a Co monomer on Cu(100) was studied in transition-state theory on r²SCAN+rVV10 (remark: this method missed its lab check on barriers), where its rate per path of hopping in the easiest direction (25 °C) equals 110 s⁻¹, its rate per path of hopping in the easiest direction (100 °C) equals 14000 s⁻¹, its rate per path of hopping in the easiest direction (250 °C) equals 3.6e+06 s⁻¹ and its rate per path of hopping in the easiest direction (400 °C) equals 7.9e+07 s⁻¹.